DFT results

We ran PBEsol on Pb substituting for Ga in Fe4Ir2GaGe [P-4m2] (1 in 4) and found that its density of states within about 0.4 eV of the Fermi energy is 0.645 states/eV per atom, its spin polarization ratio near the Fermi energy is -23.20 % and its maximum local spin moment is 2.837 Bohr magnetons.

When Cu_Au in Nb2AuC [R-3m] (1 out of 7) is calculated with PBEsol, the density of states within about 0.4 eV of the Fermi energy is 0.509 states/eV per atom.

When neutral N_i in Y9Al3N2 [P-3m1] (28-atom supercell) is calculated with r²SCAN+SOC, the density of states within about 0.4 eV of the Fermi energy is 0.524 states/eV per atom.

We ran PBEsol on W substituting for V in Ti3VC2N2 [P4/mmm] (1 in 4) and found that its density of states within about 0.4 eV of the Fermi energy is 0.413 states/eV per atom.